Simulation summary

Q: What does optB88-vdW on rev-vdW-DF2 geometries give for an ordered monolayer of the alkyne C10H18 (R-C≡CH → RCC* + ½ H2, R = octyl) on unfunctionalized TiN(100) (3.2 molecules/nm², 2 per cell) (remark: not checked against measurements; noisy by about 0.05 eV)?
A: The work function Φ of the uncoated substrate is 3.19 eV.

Q: What does r2SCAN+rVV10 on rev-vdW-DF2 geometries give for an ordered monolayer of the thiol C2H6S (R-SH → RS* + ½ H2, R = ethyl) on adsorbate-free Cu(111) surface (4.55 molecules/nm², 1 per cell) (remark: not checked against measurements)?
A: The work function Φ of the uncoated substrate is 4.96 eV.

Q: What does optB88-vdW on rev-vdW-DF2 geometries give for an ordered monolayer of the phosphonic acid C18H39O3P (R-PO(OH)2 → RPO3H* + ½ H2, R = octadecyl) on adsorbate-free Ag(111) surface (3.47 molecules/nm², 1 per cell) (remark: not checked against measurements; noisy by about 0.05 eV)?
A: The work function Φ of the uncoated substrate is 4.81 eV.

Q: What does optB88-vdW on rev-vdW-DF2 geometries give for an ordered monolayer of the phosphonic acid C6H7O3P (R-PO(OH)2 → RPO3H* + ½ H2, R = phenyl) on adsorbate-free Ru(0001) surface (3.97 molecules/nm², 2 per cell) (remark: not checked against measurements; noisy by about 0.05 eV)?
A: The work function Φ of the uncoated substrate is 5.32 eV.

Task: estimate the r2SCAN+rVV10 on rev-vdW-DF2 geometries result for an ordered monolayer of the carboxylic acid C13H26O2 (R-COOH → RCOO* + ½ H2, R = dodecyl) on adsorbate-free Ta(110) surface (4.35 molecules/nm², 1 per cell) (remark: not checked against measurements).
Answer: work function Φ of the uncoated substrate 5.01 eV

Q: What does optB88-vdW on rev-vdW-DF2 geometries give for an ordered monolayer of the carboxylic acid C13H26O2 (R-COOH → RCOO* + ½ H2, R = dodecyl) on bare W(110) (3.54 molecules per nm², 1 per cell) (remark: not checked against measurements; noisy by about 0.05 eV)?
A: The work function Φ of the uncoated substrate is 5.06 eV.

Task: estimate the optB88-vdW on rev-vdW-DF2 geometries result for an ordered monolayer of the phosphonic acid C8H19O3P (R-PO(OH)2 → RPO3H* + ½ H2, R = octyl) on bare Au(111) (3.92 molecules per nm², 2 per cell) (remark: not checked against measurements; noisy by about 0.05 eV; without the herringbone reconstruction).
Answer: work function Φ of the uncoated substrate 5.51 eV

Q: What does optB88-vdW on rev-vdW-DF2 geometries give for an ordered monolayer of the phosphonic acid C18H39O3P (R-PO(OH)2 → RPO3* + H2, R = octadecyl) on adsorbate-free Mo(110) surface (4.09 molecules/nm², 2 per cell) (remark: not checked against measurements; noisy by about 0.05 eV)?
A: The work function Φ of the uncoated substrate is 4.85 eV.

Q: What does BEEF-vdW on rev-vdW-DF2 geometries give for an ordered monolayer of the thiol C12H26S (R-SH → RS* + ½ H2, R = dodecyl) on adsorbate-free Ir(111) surface (3.93 molecules/nm², 1 per cell) (remark: not checked against measurements)?
A: The work function Φ of the uncoated substrate is 5.71 eV.

Q: What does optB88-vdW on rev-vdW-DF2 geometries give for an ordered monolayer of the carboxylic acid C5H10O2 (R-COOH → RCOO* + ½ H2, R = butyl) on bare Co(0001) (3.81 molecules per nm², 1 per cell) (remark: not checked against measurements; noisy by about 0.05 eV)?
A: The work function Φ of the uncoated substrate is 5.23 eV.

Q: What does optB88-vdW on rev-vdW-DF2 geometries give for an ordered monolayer of the thiol C8H18S (R-SH → RS* + ½ H2, R = octyl) on adsorbate-free Rh(111) surface (5.36 molecules/nm², 1 per cell) (remark: not checked against measurements; noisy by about 0.05 eV)?
A: The work function Φ of the uncoated substrate is 5.46 eV.